DFT results

HSE06@PBE run on orthorhombic InAl2As3 in C222, +0.8% [010] uniaxial strain finished: theoretical smallest direct gap = 1.785 eV
DFT (LDA) run on gold(I) chloride, 2D form finished: theoretical smallest direct gap = 2.069 eV